First-principles data

wurtzite AlN with Zn on 4.17% of the cation sites and V on 2.08% of the cation sites, stress-free, one quasi-random Al45Zn2VN48 cell, single domain by PBEsol (remark: the same calculation in r2SCAN+rVV10 missed its lab check) → piezoelectric charge coefficient (d33) 6.4 pm/V, piezoelectric charge coefficient (d31) -2.6 pm/V, piezoelectric charge coefficient (d15) -3.0 pm/V, effective d33,f of a film clamped by its substrate, along c 4.68 pm/V
amorphous SiO₂ with 4.1 OH/nm², (ethylcyclopentadienyl)(pyrrolyl)ruthenium adsorbed on a full inhibitor layer of acetic acid (bound by AcOH + OH* → C2H3O2* + H2O; 3.4 per nm²), A = 1.45 nm², P = 10 Pa by transition-state theory on rev-vdW-DF2//r2SCAN+rVV10 (remark: not checked against measurements; one patch of a glass that a learned potential made; the slab has a lower form; with estimated vibrations) → lg θeq for molecular adsorption at 250 °C, with no reactions considered -8.8
HF-adsorbed rutile TiO₂(110) (surface density 7.8 HF nm⁻², no preadsorbed species), periodic surface cell, 1.15 nm² in area by r2SCAN+rVV10 (remark: a rebuilt layer, which a real surface needn't reach; sensitive to the slab's thickness) → shift of the vacuum level from the unmodified surface, relative to the potential deep in the slab -0.02 eV
gas-phase reaction Ru(CO)3 → Ru(CO)2 + CO by ωB97M(2)//PBE0-D3(BJ) (remark: this method missed its lab check; a ground state's spin is unsure) → bond-breaking enthalpy at 298 K 161.4 kJ mol⁻¹
gaseous CrBr2, name: chromium dibromide by r2SCAN-D4//ωB97X-D3(BJ) (remark: not checked against measurements) → first vertical ionization energy 9.08 eV, adiabatic ionization energy 9.01 eV, vertical electron affinity EA_v 2.41 eV, EA_ad 2.72 eV
cubic rocksalt (B1) ZnO with 25% magnesium substitution on the cation sublattice, fully relaxed, single Zn₃₆Mg₁₂O₄₈ SQS by PBEsol (remark: the same calculation in r2SCAN+rVV10 missed its lab check) → energy referenced to the wurtzite polymorph 110.2 meV per formula unit
gaseous HfCl4(OH2)⁻, doublet, anion of: aquatetrachlorohafnium by ωB97X-D3(BJ) → most positive spin population of an individual chlorine atom from Hirshfeld analysis 0.06, Hirshfeld spin population on the aqua ligand 0.04
gas-phase reaction Mg(SiH3)2 → Mg(SiH3) + SiH3 by ωB97M(2)//PBE0-D3(BJ) (remark: not checked against measurements) → bond-breaking enthalpy at 298 K 241.5 kJ mol⁻¹
Si₃N₄-covered Si(001), N atom (bonded to 3 Si at 1.75 to 1.79 Å; 2.9 Å from the defect's centre; 2.9 Å into the amorphous Si3N4 from the interface) at interstitial H (charge +1; 1.5 Å into the amorphous Si3N4 from the interface) in a stack by HSE06 (remark: one small model of the interface) → net charge on N from ground-state IAO population analysis -1.09 e
rutile germania (P4₂/mnm), N_O–V_O complex, charge +2, spin 1/2, about C2v symmetry, nucleus: O with 3 Ge at 1.88 to 1.90 Å, 3.21 Å from the atom with the most spin, mean of 2 alike by PBEsol on HSE06 geometries → ¹⁷O Fermi contact term 0.63 MHz, anisotropic ¹⁷O hyperfine coupling constant b (A∥ = a + 2b) -0.31 MHz, nuclear quadrupole coupling constant of ¹⁷O 7.81 MHz, Voronoi atomic spin population ρ 0.001 electrons
the reaction MoCp(CO)3* → MoCp(CO)2* + CO* on Mo(110) by RPBE//rev-vdW-DF2 (remark: this method puts whole depositions too far uphill) → ΔrE for separately adsorbed species 0.01 eV
Si(001)/SiO₂/HfO₂ structure with aluminum incorporated in the gate dielectric, O atom (bonded to 2 Si at 1.60 to 1.67 Å with an angle of 137°; 3.2 Å from the defect's centre; 1.0 Å into the amorphous SiO2 from the Si/SiO2 interface at the channel's lower face) at a Si dangling bond (backed by three Si) (charge -1; 0.4 Å into the Si from the Si/SiO2 interface at the channel's lower face) in a stack by HSE06 ΔSCF (remark: atoms' shifts narrowly missed their lab check; one small model of the interface) → ΔBE (O 1s, same atom, with defect minus without) -0.54 eV
o-phase Hf₀.₅Zr₀.₅O₂(100) on an amorphous SiO₂ layer, O vacancy (charge +2; 0.7 Å into the amorphous SiO2 from the interface; nearest its centre are O at 2.1 Å, O at 2.4 Å and Hf at 2.5 Å) in a stack by PBEsol on HSE06 geometries (remark: atoms' shifts narrowly missed their lab check; one small model of the interface; the alloy is an ordered stand-in; atoms move off their sites) → defect-induced O 1s BE shift in the initial-state approximation (one atom, 2.1 Å from the defect center) 0.63 eV, defect-induced O 1s BE shift in the initial-state approximation (one atom, 2.4 Å from the defect center) 0.44 eV, defect-induced Hf 4f BE shift in the initial-state approximation (one atom, 2.5 Å from the defect center) 0.28 eV, defect-induced O 1s BE shift in the initial-state approximation (one atom, 2.6 Å from the defect center) 0.47 eV, defect-induced O 1s BE shift in the initial-state approximation (one atom, 2.7 Å from the defect center) 0.72 eV, initial-state Si 2p core-level shift (CLS) in binding energy due to the defect for a single atom at 2.9 Å from its centre (lower in value of 2 inequivalent sites there) 0.54 eV
one Cu dopant at a first-layer Rh lattice site of the Rh(111) slab by BEEF-vdW on rescaled rev-vdW-DF2 geometries (remark: the same calculation in rev-vdW-DF2 missed its lab check on pure metals) → substitutional energy of Cu at the Rh site (μ_Cu and μ_Rh from the pure solids) -0.06 eV, impurity segregation energy, E(this site) − E(same site type 4.3 Å deep) -0.52 eV
gaseous [LaBr3]2 by PBE0-D3(BJ) → shortest La-Br distance, centre to ligand 2.715 angstrom, longest La–Br distance from central atom to ligand 3.240 angstrom, partial charge on the central La from IAO population analysis 1.00 e, central-atom La charge from Bader charge analysis 2.02 e, interatomic distance between the two central atoms 3.934 angstrom
CaCu5-type LaCu₅ by r2SCAN + spin-orbit coupling (remark: not checked against measurements; the phonons aren't converged) → (ρ₀λ)_a, constant mean free path 14.0 ×10⁻¹⁶ Ω m², (ρ₀λ)_c, constant mean free path 6.79 ×10⁻¹⁶ Ω m², orientation-averaged ρ₀λ figure of merit in the constant-mean-free-path approximation 10.4 ×10⁻¹⁶ Ω m²
germanium-doped wurtzite GaN (6.25% of the cation sites) with 2.08% compensating cation vacancies, fully relaxed, single Ga₄₄Ge₃N₄₈ SQS, single domain by r²SCAN (remark: not checked against measurements) → stiffness tensor element c11 347 GPa, stiffness tensor element c12 126 GPa, stiffness tensor element c13 90 GPa, stiffness tensor element c33 382 GPa, stiffness tensor element c44 94 GPa
otherwise H-saturated Si(110), reaction SiH3Cl(g) → SiH2Cl* + H* (dissociative adsorption) at two top atoms that surface each other across a trough (bare Si and bare Si), slab model with a 1.25 nm² lateral cell by HSE06-D3(BJ)//r2SCAN+rVV10 (remark: not checked against measurements) → E_ads before reaction (negative = bound) -0.37 eV, reaction energy relative to the separated reactants -2.60 eV
wurtzite gallium nitride, Fe_Ga–V_N complex, charge +2, spin 2, about Cs symmetry, nucleus: Ga with 4 N at 1.93 to 1.96 Å, 3.21 Å from the atom with the most spin, mean of 2 alike by PBEsol on HSE06 geometries → ⁶⁹Ga nuclear quadrupole coupling eQV_zz/h 6.59 MHz, Voronoi atomic spin population ρ 0.016 electrons
baddeleyite-type hafnia, Hᵢ–Nᵢ complex, charge +1, spin 1/2, about C1 symmetry, nucleus: O with 4 Hf at 2.15 to 2.27 Å, 2.58 Å from the atom with the most spin by HSE06 (remark: this charge is never the stable one) → oxygen-17 hyperfine interaction tensor eigenvalue closest to zero -9.93 MHz, intermediate-magnitude principal value of the ¹⁷O hyperfine tensor -10.0 MHz, ¹⁷O A-tensor eigenvalue of largest magnitude -29.4 MHz, core correction A1c to the ¹⁷O Fermi-contact hyperfine coupling 5.07 MHz
(101̄1)[12̄10] STGB in hcp Zr by r²SCAN (remark: not checked against measurements; r2SCAN puts another bulk phase lower) → reversible work of separation into plain, relaxed crystal faces 3.30 J/m^2
β-Si₃N₄(0001) (NH₂: 6.0 nm⁻², NH: 6.0 nm⁻²), etch step (*N)SiF3 + MeOH(g) → *NH + SiF3(OCH3)(g) (MeOH breaking the last Si-N back bond; once the site has reacted with 2 HF; the site also has a dative bond), simulation box with 1.50 nm² in-plane area by HSE06-D3(BJ)//r2SCAN+rVV10 (remark: the reference surface relaxed to a lower form) → calculated electronic band gap of the thin slab prior to the step, with surface states included 4.61 eV, pre-reaction highest occupied energy level of the slab with respect to vacuum -5.58 eV, slab LUMO energy vs. vacuum before the reaction step -0.98 eV, calculated electronic gap of the thin product slab (surface states included, no gas-phase products present) 4.16 eV, E_HOMO of the reacted slab (E_vac = 0, any gas product removed) -4.89 eV, vacuum-referenced energy of the slab's lowest unoccupied state after reaction and desorption of any volatile product -0.72 eV
decomposition of SiH₂N(CH₃)₂* to N(CH₃)₂* + SiH₂* on the Si-terminated (101̄1) facet of hexagonal-phase MoSi₂ by harmonic transition-state theory on optB88-vdW//rev-vdW-DF2 (remark: the same calculation in rev-vdW-DF2 missed its lab check on barriers; the surface itself rearranges; further bonds break past the saddle) → log₁₀ of the forward rate constant kf (s⁻¹) at 200 °C 9.6, log₁₀ of the forward rate constant kf (s⁻¹) at 300 °C 10.2, log₁₀ of the forward rate constant kf (s⁻¹) at 400 °C 10.6
aqueous ligand exchange reaction [MoO₄]²⁻ + H₄SiO₄ → [MoO₃(H₂SiO₄)]²⁻ + H₂O, ligand, in any protonation state: silicate by LC-ωPBE-D3(BJ)/SMD//B3LYP-D4 with no outer waters (remark: not checked against measurements, and ωB97M-V/SMD's mean absolute error on binding constants is 8.1 log units) → common logarithm of the reaction equilibrium constant at 25 °C -2.8
carbon migration along a Σ5 [001](210) symmetric tilt grain boundary of bcc-Nb by r²SCAN (remark: this method missed its lab check) → energy change on segregation from the lowest-energy site in bulk Nb (negative if energetically favourable) -0.73 eV
hydrogen interstitial in melt-quenched amorphous InGaZnO₄ (270 K/ps), 168-atom cell, configuration 7 by HISS (remark: a learned potential made the glass; not checked against measurements) → charge transition level ε(+1/-1) below the CBM using the lowest-energy site of each charge state (-1 state restricted to the hydride) -0.59 eV, E_CBM − ε(+1/-1), each charge state in its own ground-state site -0.49 eV
gas-phase reaction Sc(nPr)3 → ScH(nPr)2 + propene by r2SCAN-D4//PBE0-D3(BJ) (remark: not checked against measurements; the saddle lies below the separated products) → single-step barrier height in enthalpy at 298 K 71.2 kJ mol⁻¹
wurtzite AlN (P63mc), vacancy of Al next to interstitial H, charge 0, Cs symmetry, local vibrational mode: the 2nd highest of 3, a bend or wag of H across its bond to N by PBEsol at r2SCAN's lattice (remark: the ground state's spin is unsure) → harmonic vibrational frequency 929 cm^-1
interstitial O near the interface of amorphous HfO2 on amorphous In3GaZn2O8, 1.0 Å into the amorphous HfO2 from interface 1, bonded to 1 In + 2 O at charge +2, bonded to 1 Hf + 1 In + 1 Zn at charge -2 by HSE06 (remark: one site in one model) → total spin magnetization in charge state 0 0.00 μ_B, distance from the O atom to its nearest bonded neighbour, O, charge state 0 1.448 angstrom, atomic charge of O in the intrinsic atomic orbital basis, charge state 0 -0.55 e
amorphous Al₂O₃ with 7.2 OH/nm², bis(cyclopentadienyl)dihydridomolybdenum adsorbed, 1.11 nm² of surface per supercell by r2SCAN+rVV10 (remark: not checked against measurements; one patch of a glass that a learned potential made; the slab has a lower form) → adsorption energy of the intact molecule, negative when bound -1.13 eV
unsupported 5-cation-layer Hf₀.₅Zr₀.₅O₂ (1̄11) slab cleaved from the monoclinic P21/c phase, cations ordered in alternating Hf and Zr planes, 6 H₂O per surface, in-plane cell area 44 Å² by PBEsol on r2SCAN+rVV10 geometries (remark: not checked against measurements; some molecules are loosely bound and turn easily; sensitive to the arrangement of H) → abs. face-to-face vacuum-level offset 0.03 eV
amorphous In-Ga-Zn-O (In:Ga:Zn = 3:2:1), O atom (bonded to 1 In, 1 Ga and 1 Zn; 3.60 Å from the defect) at an O vacancy holding one H (charge +1; as H on metal; the missing O was bonded to 2 In and 1 Zn; nearest metals In at 1.9 Å, Zn at 2.3 Å, In at 2.6 Å, Ga at 2.9 Å and Ga at 3.3 Å) by LAK on r2SCAN geometries (remark: such values missed their lab check; a learned potential made the glass; includes a lasting rearrangement of the glass) → electric quadrupole coupling constant C_Q of the O-17 nucleus 3.55 MHz